When Zr5Po3Cl22 (space group P1) is calculated with HSE06+D3, the formation energy is -1.72 eV per atom. When ThCu2P2 (space group P-3m1) is calculated with DFT-r2SCAN (remark: without LO-TO splitting), the highest zone-center phonon frequency is 336 cm⁻¹.